Calculations on CH3C(CH2)CH3 on the (111) surface of rhodium with rev-vdW-DF2 (remark: this method missed its lab check on binding energies) yield a harmonic Gibbs free energy of adsorption at 10 Pa and 200 °C of -0.04 eV, a harmonic Gibbs free energy of adsorption at 10 Pa and 300 °C of 0.22 eV and a harmonic Gibbs free energy of adsorption at 10 Pa and 400 °C of 0.48 eV. Calculations on TiSi2 (Fddd) (C54 structure, axes b < a < c, in shear on (011) along [01-1], other stresses relaxed) with DFT-PBEsol (remark: not checked against measurements; in r2SCAN an instability sets in before the peak) yield an engineering shear strain γ at the ideal shear strength of 24.5 %. With r2SCAN-D4//ωB97X-D3(BJ), we obtain for Cl⁻ production by DEA to gas-phase MgHCl with MgH as the neutral fragment (remark: not checked against measurements) a thermochemical threshold at 0 K of 1.25 eV. With DFT-r2SCAN, we obtain for an aluminum dopant on a zirconium site in orthorhombic HfZrO4 (hafnium zirconate) (Cmmm) a r_min(Al–O), charge state q = +1 of 1.84 angstrom, an Al displacement from the ideal lattice site, charge state +1 of 0.29 angstrom, a r_min(Al–O), charge state q = 0 of 1.91 angstrom and an Al displacement from the ideal lattice site, charge state 0 of 0.11 angstrom. Calculations on one Mn atom on free-standing monolayer 1H-WS2 with two neighbouring empty S columns (where it lands) with r2SCAN+rVV10 (remark: this method missed its lab check) yield an atom-to-midplane distance of the sheet of 1.90 angstrom. With r2SCAN+rVV10, we obtain for Dy-doped rutile TiO2 with 2 Dy replacing Ti and 1 O vacancy per 12 formula units (lowest arrangement found, stress-free, space group P1) (remark: not checked against measurements; the rutile cell is partly reconstructed; the rutile cell can't hold a distortion that may lower it) an effective CN of Ti atoms of 5.1, a maximum Ti displacement from the ideal position of 0.43 angstrom and a maximum O displacement from the ideal position of 0.40 angstrom. Calculations on CH2CCH2(ads) → CH2CCH(ads) + H(ads) on Si-terminated NiSi2(111) with r2SCAN+rVV10//rev-vdW-DF2 (remark: not checked against measurements) yield an energy of reaction with all species adsorbed separately of 0.66 eV. Calculations on a Si dangling bond (backed by three Si, a centre of the Pb family) (charge 0; spin moment 1 μB; 0.8 Å into the Si from the interface; nearest its centre are Si at 0.0 Å, Si at 2.3 Å and Si at 2.3 Å) in a stack of SiO2 on Si(110) with PBEsol on HSE06 geometries (remark: atoms' shifts narrowly missed their lab check; one small model of the interface) yield a defect-induced Si 2p core-level binding energy shift (initial-state approximation, mean of 6 atoms at 3.8 Å from the defect centre) of 0.01 eV, an initial-state O 1s BE with the defect minus that without it, for one atom 3.9 Å from the defect center of -0.01 eV and an initial-state Si 2p BE with the defect minus that without it, for one atom 3.9 Å from the defect center of 0.00 eV.